DFT results

According to r2SCAN, MgHg2Zn2Se5 (R3m) has a c13 of 38.18 GPa, a c33 of 98.64 GPa, a c44 of 15.56 GPa, a Voigt-Reuss-Hill Poisson ratio ν_VRH of 0.348, a vL (polycrystal) of 3.605 km/s and a transverse wave speed cT in a polycrystalline solid of 1.740 km/s.
At the r2SCAN level, TaBiO4 (I41/amd) shows a c13 of 89.01 GPa, a c33 of 237.9 GPa, a c44 of 27.07 GPa, a Voigt-Reuss-Hill Poisson ratio ν_VRH of 0.372, a vL (polycrystal) of 4.693 km/s and a transverse wave speed cT in a polycrystalline solid of 2.119 km/s.
According to PBEsol, NaGeBiTe3 (P3m1) has a c13 of 23.06 GPa, a c33 of 49.01 GPa, a c44 of 22.68 GPa, a Voigt-Reuss-Hill Poisson ratio ν_VRH of 0.254, a vL (polycrystal) of 3.150 km/s and a transverse wave speed cT in a polycrystalline solid of 1.810 km/s.
At the r2SCAN level, Zr2C (P-3m1) shows a c13 of 45.66 GPa, a c33 of 227.1 GPa, a c44 of 18.29 GPa and a Voigt-Reuss-Hill Poisson ratio ν_VRH of 0.317.
At the rev-vdW-DF2 level, 1T-TiSe2 (P-3m1) shows a c13 of 15.87 GPa, a c33 of 47.68 GPa, a c44 of 17.61 GPa and a Voigt-Reuss-Hill Poisson ratio ν_VRH of 0.220. Experimentally, it has a C33 of 39 GPa (trigonal, single crystal, inelastic neutron scattering) and a C44 of 14.3 GPa (trigonal, single crystal, inelastic neutron scattering).
According to vdW-DF, BaAu2 (P6/mmm) has a c13 of 28.66 GPa, a c33 of 50.93 GPa, a c44 of 18.91 GPa, a Voigt-Reuss-Hill Poisson ratio ν_VRH of 0.336, a vL (polycrystal) of 2.647 km/s and a transverse wave speed cT in a polycrystalline solid of 1.316 km/s.
At the PBEsol level, Zn2Fe4HfGe (P4/mmm) (remark: doubtful: it relaxed to a cell whose proportions differ from the given one's by over 8%) shows a c13 of 159.7 GPa, a c33 of 236.0 GPa, a c44 of 118.6 GPa, a largest on-site spin moment of 0.960 Bohr magnetons, a Voigt-Reuss-Hill Poisson ratio ν_VRH of 0.306 and a vL (polycrystal) of 5.369 km/s.
According to r2SCAN, Ni6CoZr (P4/mmm) has a c13 of 158.6 GPa, a c33 of 270.9 GPa, a c44 of 103.5 GPa, a largest on-site spin moment of 2.178 Bohr magnetons, a Voigt-Reuss-Hill Poisson ratio ν_VRH of 0.322 and a vL (polycrystal) of 5.817 km/s.
At the rev-vdW-DF2 level, S (I4/mmm) shows a c13 of 3.85 GPa, a c33 of 44.95 GPa, a c44 of 9.53 GPa and a Voigt-Reuss-Hill Poisson ratio ν_VRH of 0.294. Measurements on S (amorphous, glassy) find a Poisson's ratio of 0.379 (273 K).
At the r2SCAN level, NiCo2Al3 (I4/mmm) shows a c13 of 130.9 GPa, a c33 of 281.2 GPa, a c44 of 148.8 GPa, a largest on-site spin moment of 0.952 Bohr magnetons, a Voigt-Reuss-Hill Poisson ratio ν_VRH of 0.242 and a vL (polycrystal) of 7.247 km/s.
At the PBEsol level, ScCuSe2 (P3m1) shows a c13 of 53.95 GPa, a c33 of 127.6 GPa, a c44 of 24.82 GPa, a Voigt-Reuss-Hill Poisson ratio ν_VRH of 0.330, a vL (polycrystal) of 4.716 km/s and a transverse wave speed cT in a polycrystalline solid of 2.374 km/s.
At the PBEsol level, PbHOBr (P63mc) shows a c13 of 29.74 GPa, a c33 of 68.76 GPa, a c44 of 11.15 GPa, a Voigt-Reuss-Hill Poisson ratio ν_VRH of 0.368, a vL (polycrystal) of 2.981 km/s and a transverse wave speed cT in a polycrystalline solid of 1.363 km/s.
According to r2SCAN, ZrPb2O2Se2 (I4/mmm) has a c13 of 34.72 GPa, a c33 of 106.1 GPa, a c44 of 30.20 GPa, a Voigt-Reuss-Hill Poisson ratio ν_VRH of 0.262, a vL (polycrystal) of 4.326 km/s and a transverse wave speed cT in a polycrystalline solid of 2.458 km/s.
According to r2SCAN, CoMnVGe (P4mm) has a c13 of 145.4 GPa, a c33 of 443.2 GPa, a c44 of 94.13 GPa, a Voigt-Reuss-Hill Poisson ratio ν_VRH of 0.317, a vL (polycrystal) of 6.580 km/s and a transverse wave speed cT in a polycrystalline solid of 3.406 km/s.
At the LDA level, NiPd2CoFe4 (I4/mmm) shows a c13 of 174.3 GPa, a c33 of 313.3 GPa, a c44 of 136.5 GPa, a largest on-site spin moment of 2.605 Bohr magnetons, a magnetocrystalline anisotropy energy (positive for an easy axis) of 0.016 meV/atom and a MAE per unit volume (positive for easy-axis anisotropy) of 0.222 MJ/m³.
At the r2SCAN+rVV10 level, 1T-TiSeS (P3m1) shows a c13 of 11.12 GPa, a c33 of 40.60 GPa, a c44 of 12.81 GPa and a Voigt-Reuss-Hill Poisson ratio ν_VRH of 0.221.
According to PBEsol, MoCu2Al (P4/mmm) has a c13 of 158.7 GPa, a c33 of 205.1 GPa, a c44 of 151.6 GPa, a Voigt-Reuss-Hill Poisson ratio ν_VRH of 0.302, a vL (polycrystal) of 6.043 km/s and a transverse wave speed cT in a polycrystalline solid of 3.217 km/s.
According to r2SCAN, Ga4Mn3PdY2 (P-4m2) has a c13 of 82.59 GPa, a c33 of 108.9 GPa, a c44 of 40.21 GPa, a largest on-site spin moment of 4.038 Bohr magnetons, a Voigt-Reuss-Hill Poisson ratio ν_VRH of 0.357 and a vL (polycrystal) of 4.349 km/s.
According to PBEsol, Ga4Fe3Ru (P4/mmm) has a c13 of 168.6 GPa, a c33 of 284.4 GPa, a c44 of 128.2 GPa, a largest on-site spin moment of 0.890 Bohr magnetons, a Voigt-Reuss-Hill Poisson ratio ν_VRH of 0.299 and a vL (polycrystal) of 5.867 km/s.
At the r2SCAN level, Mg2CdS2Se (R3m) shows a c13 of 38.55 GPa, a c33 of 95.07 GPa, a c44 of 15.98 GPa, a Voigt-Reuss-Hill Poisson ratio ν_VRH of 0.352, a vL (polycrystal) of 4.877 km/s and a transverse wave speed cT in a polycrystalline solid of 2.332 km/s.
According to r2SCAN, VPt (P4/mmm) has a c13 of 159.7 GPa, a c33 of 451.0 GPa, a c44 of 168.9 GPa, a Voigt-Reuss-Hill Poisson ratio ν_VRH of 0.261, a vL (polycrystal) of 5.642 km/s and a transverse wave speed cT in a polycrystalline solid of 3.210 km/s.
At the PBEsol level, AuRbF6 (R-3) shows a c13 of 6.45 GPa, a c33 of 35.04 GPa, a c44 of 4.79 GPa, a Voigt-Reuss-Hill Poisson ratio ν_VRH of 0.283, a vL (polycrystal) of 2.213 km/s and a transverse wave speed cT in a polycrystalline solid of 1.216 km/s.
At the r2SCAN level, Mg2Pb4Se5Te (P-3m1) shows a c13 of 38.56 GPa, a c33 of 87.27 GPa, a c44 of 38.86 GPa, a Voigt-Reuss-Hill Poisson ratio ν_VRH of 0.270, a vL (polycrystal) of 3.607 km/s and a transverse wave speed cT in a polycrystalline solid of 2.026 km/s.
At the r2SCAN level, NiCo6Ru (P4/mmm) shows a c13 of 187.5 GPa, a c33 of 262.9 GPa, a c44 of 141.9 GPa, a largest on-site spin moment of 2.028 Bohr magnetons, a Voigt-Reuss-Hill Poisson ratio ν_VRH of 0.322 and a vL (polycrystal) of 5.852 km/s.
According to r2SCAN, Al6NP4As (P3m1) has a c13 of 50.80 GPa, a c33 of 205.1 GPa, a c44 of 43.37 GPa, a Voigt-Reuss-Hill Poisson ratio ν_VRH of 0.326, a Vickers hardness HV from an empirical formula of 5.669 GPa and a vL (polycrystal) of 7.308 km/s.
According to HISS+SOC, CoIr2Zr (P4/mmm) has a c13 of 182.9 GPa, a c33 of 374.5 GPa, a c44 of 166.1 GPa, a Voigt-Reuss-Hill Poisson ratio ν_VRH of 0.251, a vL (polycrystal) of 5.131 km/s and a transverse wave speed cT in a polycrystalline solid of 2.959 km/s.
According to HSE12s, VAg3SSe3 (R3m) has a c13 of 15.38 GPa, a c33 of 29.55 GPa, a c44 of 10.91 GPa, a Voigt-Reuss-Hill Poisson ratio ν_VRH of 0.312, a vL (polycrystal) of 2.578 km/s and a transverse wave speed cT in a polycrystalline solid of 1.347 km/s.
According to HSE06, Al2SiSe (R-3m) has a c13 of 52.13 GPa, a c33 of 163.7 GPa, a c44 of 45.38 GPa, a Voigt-Reuss-Hill Poisson ratio ν_VRH of 0.309, a vL (polycrystal) of 6.045 km/s and a transverse wave speed cT in a polycrystalline solid of 3.177 km/s.
At the PBEsol level, AgUP2 (I4/mmm) shows a c13 of 86.59 GPa, a c33 of 138.0 GPa, a c44 of 55.92 GPa, a largest on-site spin moment of 1.293 Bohr magnetons, a Voigt-Reuss-Hill Poisson ratio ν_VRH of 0.287 and a vL (polycrystal) of 4.453 km/s.
At the HSE06 level, Fe6GaTl (P4/mmm) (remark: doubtful: it relaxed to a cell whose proportions differ from the given one's by over 8%) shows a c13 of 102.6 GPa, a c33 of 139.8 GPa, a c44 of 63.37 GPa, a largest on-site spin moment of 3.175 Bohr magnetons and a Voigt-Reuss-Hill Poisson ratio ν_VRH of 0.332.
At the PBEsol level, GaCo3Mn2S8 (R-3m) (remark: not the ground state) shows a c13 of 54.31 GPa, a c33 of 141.1 GPa, a c44 of 37.06 GPa, a largest on-site spin moment of 3.563 Bohr magnetons, a Voigt-Reuss-Hill Poisson ratio ν_VRH of 0.293 and a vL (polycrystal) of 5.435 km/s.
At the PBEsol level, NiMoTi2 (P4/mmm) shows a c13 of 112.9 GPa, a c33 of 285.6 GPa, a c44 of 40.19 GPa, a Voigt-Reuss-Hill Poisson ratio ν_VRH of 0.371, a vL (polycrystal) of 5.747 km/s and a transverse wave speed cT in a polycrystalline solid of 2.600 km/s.